First-principles data

formula; system; theory; remark; result
the aqueous oxidation of the In-As bond of InCl2(H2O)-AsH2 (a cluster model of InAs) by Br2; 3 further explicit waters, etchant at 1 mol/L, an alternative to the lowest path found, multistep oxidation; ωB97M-V/C-PCM//B3LYP-D4; "this method missed its lab check; rough, as a constrained structure stands in for a saddle; the vibrations don't confirm a saddle; the metal has fewer neighbors than in many solids, so may react far more easily than its film; the metal may hold too few waters; ωB97M-V's barriers on metals are below measured ones"; activation free energy at 25 °C (largest rise from the reactants or any earlier minimum) 28.9 kJ/mol
Si–Si bond scission by OH⁻ in water for the silicon model cluster Si(SiH3)(OH)2–SiH3; 3 further explicit waters, etchant at 1 mol/L, associative path; ωB97M-V/SMD//B3LYP-D4; this method missed its lab check; "activation free energy at 25 °C (largest rise from the reactants or any earlier minimum) 44.3 kJ/mol; log10 k (Eyring, per bond, k in s⁻¹, 25 °C, 1 M etchant) 5.0; log_10 of the per-bond second-order Eyring rate constant (M⁻¹ s⁻¹) at 25 °C in the dilute limit 6.9"
the aqueous oxidation of the Ge-Si bond of Ge(SiH3)(OH)2-SiH3 (a cluster model of SiGe) by HO2⁻; no further explicit waters, etchant at 1 mol/L, an alternative to the lowest path found, multistep oxidation; ωB97M-V/SMD//B3LYP-D4; "this method missed its lab check; with so few waters the separated reactants lie too high, so the etchant seems too reactive; ωB97M-V's barriers for Ge and SiGe are far above those from measured etch rates"; activation free energy at 25 °C (largest rise from the reactants or any earlier minimum) 38.6 kJ/mol
the aqueous cleavage of the B-O bond of B(OH)F-OSi(OH)3 (a cluster model of borosilicate glass) by HF; 3 further explicit waters, etchant at 1 mol/L, an alternative to the lowest path found, associative path; LC-ωPBE-D3(BJ)/SMD//B3LYP-D4; this method missed its lab check; activation free energy at 25 °C (largest rise from the reactants or any earlier minimum) 59.6 kJ/mol
splitting of the Hf–N bond of Hf(OH)3-NHHf(OH)3 (a molecular model of the oxidised surface of hafnium nitride) on reaction with H3PO4 in water; 3 further explicit waters, etchant at 1 mol/L, a path on which the metal first binds the new group; LC-ωPBE-D3(BJ)/SMD//B3LYP-D4; "this method missed its lab check; rough, as its top isn't a saddle; the metal has fewer neighbors than in many solids, so may react far more easily than its film; the metal may hold too few waters; ωB97M-V's barriers on metals are below measured ones; forms with a further bridge, which can be much lower, were left out"; "activation free energy at 25 °C (largest rise from the reactants or any earlier minimum) 70.6 kJ/mol; log10 k (Eyring, per bond, k in s⁻¹, 25 °C, 1 M etchant) 0.4"
Si-O bond breaking by H3PO4(aq) in SiO2 modeled as a SiF3-OSi(OH)F2 cluster; 3 further explicit waters, etchant at 1 mol/L, associative path; r2SCAN-D4/SMD//B3LYP-D4; this method missed its lab check; "activation free energy at 25 °C (largest rise from the reactants or any earlier minimum) 49.6 kJ/mol; log10 k (Eyring, per bond, k in s⁻¹, 25 °C, 1 M etchant) 4.1"
Si-O bond breaking by HCl(aq) in SiO2 modeled as a Si(OH)3-OSi(OH)3 cluster; 3 further explicit waters, etchant at 1 mol/L, its parts already together, an alternative to the lowest path found, direct path with no adduct; ωB97M-V/C-PCM//B3LYP-D4; this method missed its lab check; activation free energy at 25 °C (largest rise from the reactants or any earlier minimum) 85.8 kJ/mol
the aqueous cleavage of the Si-O bond of Si(OSiH3)F2-OSiH3 (a cluster model of SiO2) by OH⁻; 3 further explicit waters, etchant at 1 mol/L, associative path; ωB97M-V/C-PCM//B3LYP-D4; this method missed its lab check; "activation free energy at 25 °C (largest rise from the reactants or any earlier minimum) 63.2 kJ/mol; log10 k (Eyring, per bond, k in s⁻¹, 25 °C, 1 M etchant) 1.7"
the aqueous cleavage of the Si-H bond of Si(GeH3)2(OH)-H (a cluster model of SiGe) by water; 3 further explicit waters, in pure water, an alternative to the lowest path found, direct path with no adduct; r2SCAN-D4/SMD//B3LYP-D4; this method missed its lab check; activation free energy at 25 °C (largest rise from the reactants or any earlier minimum) 87.6 kJ/mol
Si–O bond cleavage by H2SO4 in the low-k organosilicate cluster model Si(CH3)(OH)2-OSiH3 in aqueous solution; 3 further explicit waters, etchant at 1 mol/L, its parts already together, associative path; ωB97M-V/SMD//B3LYP-D4; this method missed its lab check; "activation free energy at 25 °C (largest rise from the reactants or any earlier minimum) 81.3 kJ/mol; log10 of the per-bond transition state theory rate in s⁻¹ at 25 °C with 1 M preformed etchant complex -1.5"
Ge–H bond scission by OH⁻(aq) in the SiGe model cluster Ge(SiH3)2(OH)–H; 3 further explicit waters, etchant at 1 mol/L, a second alternative to the lowest path found, direct path with no adduct; ωB97M-V/SMD//B3LYP-D4; "this method missed its lab check; ωB97M-V's barriers for Ge and SiGe are far above those from measured etch rates"; activation free energy at 25 °C (largest rise from the reactants or any earlier minimum) 107.5 kJ/mol
Si-Ge bond oxidation by H2O2 + NH3 in water (SiGe, cluster model SiH2(GeH3)-GeH3); 3 further explicit waters, etchant at 1 mol/L, its parts already together, an alternative to the lowest path found, one-step oxidation; LC-ωPBE-D3(BJ)/SMD//B3LYP-D4; "this method missed its lab check; ωB97M-V's barriers for Ge and SiGe are far above those from measured etch rates"; activation free energy at 25 °C (largest rise from the reactants or any earlier minimum) 121.4 kJ/mol
the aqueous cleavage of the Si-C bond of Si(OH)3-CH3 (a cluster model of a low-k organosilicate) by water; 3 further explicit waters, in pure water, a second alternative to the lowest path found, dissociative path; LC-ωPBE-D3(BJ)/SMD//B3LYP-D4; this method missed its lab check; activation free energy at 25 °C (largest rise from the reactants or any earlier minimum) 207.0 kJ/mol
aqueous oxidation of the Si-C bond of Si(OH)3-CH3 (a cluster model of a low-k organosilicate) by H2O2 with F⁻; 3 further explicit waters, etchant at 1 mol/L, its parts already together, multistep oxidation; ωB97M-V/SMD//B3LYP-D4; "this method missed its lab check; probably too high, as this functional overestimates saddles with a long O-O bond"; "activation free energy at 25 °C (largest rise from the reactants or any earlier minimum) 166.7 kJ/mol; log10 of the per-bond transition state theory rate in s⁻¹ at 25 °C with 1 M preformed etchant complex -16.4"
aqueous cleavage of the Ga-O bond of Ga(OH)2(H2O)-OGa(OH)2(H2O) (a cluster model of Ga2O3) by oxalic acid; 3 further explicit waters, etchant at 1 mol/L, an alternative to the lowest path found, a path on which the metal first binds the new group; ωB97M-V/C-PCM//B3LYP-D4; "this method missed its lab check; rough, as a constrained structure stands in for a saddle; the metal has fewer neighbors than in many solids, so may react far more easily than its film; the metal may hold too few waters; ωB97M-V's barriers on metals are below measured ones; forms with a further bridge, which can be much lower, were left out"; activation free energy at 25 °C (largest rise from the reactants or any earlier minimum) 76.7 kJ/mol
aqueous cleavage of the Si-H bond of Si(BH3⁻)(SiH3)(OH)-H (a cluster model of silicon with boron) by F⁻; 3 further explicit waters, etchant at 1 mol/L, an alternative to the lowest path found, associative path; ωB97M-V/SMD//B3LYP-D4; "this method missed its lab check; continuum solvation is poor at so high a charge"; activation free energy at 25 °C (largest rise from the reactants or any earlier minimum) 106.4 kJ/mol
reaction [B(OH)2F–F]⁻(aq) + H2O (B–F bond scission); 3 further explicit waters, in pure water, dissociative path; ωB97M-V/C-PCM//B3LYP-D4; this method missed its lab check; "activation free energy at 25 °C (largest rise from the reactants or any earlier minimum) 52.7 kJ/mol; decadic logarithm of the Eyring–Polanyi rate per bond in s⁻¹ at 25 °C in neat water 3.6"
breaking of the Ge-Si bond in a cluster model of SiGe, Ge(SiH3)3-SiH3, on reaction with F⁻ in the aqueous phase; 3 further explicit waters, etchant at 1 mol/L, direct path with no adduct; PBE0-D3(BJ)/SMD//B3LYP-D4; "this method missed its lab check; ωB97M-V's barriers for Ge and SiGe are far above those from measured etch rates"; "activation free energy at 25 °C (largest rise from the reactants or any earlier minimum) 190.3 kJ/mol; log10 k (Eyring, per bond, k in s⁻¹, 25 °C, 1 M etchant) -20.5"
the aqueous cleavage of the B-N bond of B(OH)2-NHB(NH2)2 (a cluster model of boron nitride) by F⁻; 3 further explicit waters, etchant at 1 mol/L, associative path; LC-ωPBE-D3(BJ)/SMD//B3LYP-D4; this method missed its lab check; "activation free energy at 25 °C (largest rise from the reactants or any earlier minimum) 81.2 kJ/mol; log10 k (Eyring, per bond, k in s⁻¹, 25 °C, 1 M etchant) -1.4"
the aqueous cleavage of the Si-H bond of Si(SiH3)(SnH3)(OH)-H (a cluster model of SiGeSn) by HF2⁻; 3 further explicit waters, etchant at 1 mol/L, direct path with no adduct; ωB97M-V/C-PCM//B3LYP-D4; "this method missed its lab check; a lower path may exist"; "activation free energy at 25 °C (largest rise from the reactants or any earlier minimum) 122.1 kJ/mol; log10 k (Eyring, per bond, k in s⁻¹, 25 °C, 1 M etchant) -8.6"
aqueous cleavage of the Si-C bond of SiF-CH2 at a corner of the cage Si4(CH2)6, whose other corners bear H (a cluster model of SiC) by acid hydrolysis with H3O⁺; 3 further explicit waters, etchant at 1 mol/L, direct path with no adduct; ωB97M-V/C-PCM//B3LYP-D4; "this method missed its lab check; probably too high, as the hydronium must stay beside the bond"; "activation free energy at 25 °C (largest rise from the reactants or any earlier minimum) 177.3 kJ/mol; log10 k (Eyring, per bond, k in s⁻¹, 25 °C, 1 M etchant) -18.3"
Si–Si cleavage step in silicon wet etching by aqueous HF2⁻ with NH4⁺ (cluster model Si(OH)3-SiH3); 3 further explicit waters, etchant at 1 mol/L, its parts already together, an alternative to the lowest path found, associative path; LC-ωPBE-D3(BJ)/SMD//B3LYP-D4; this method missed its lab check; activation free energy at 25 °C (largest rise from the reactants or any earlier minimum) 106.6 kJ/mol
Si-Ge bond oxidation in an aqueous medium with H2SO5 as the oxidizing agent (SiGe represented by a SiH2(GeH3)-GeH3 cluster); 3 further explicit waters, etchant at 1 mol/L, its parts already together, one-step oxidation; PBE0-D3(BJ)/SMD//B3LYP-D4; "this method missed its lab check; ωB97M-V's barriers for Ge and SiGe are far above those from measured etch rates"; "activation free energy at 25 °C (largest rise from the reactants or any earlier minimum) 114.3 kJ/mol; log10 of the per-bond transition state theory rate in s⁻¹ at 25 °C with 1 M preformed etchant complex -7.2"
aqueous Si–Si bond cleavage in SiH2(SiH3)-SiH3 (a cluster model of silicon) by H2O with the assistance of H3PO4; 3 further explicit waters, etchant at 1 mol/L, an alternative to the lowest path found, direct path with no adduct; ωB97M-V/C-PCM//B3LYP-D4; this method missed its lab check; activation free energy at 25 °C (largest rise from the reactants or any earlier minimum) 161.2 kJ/mol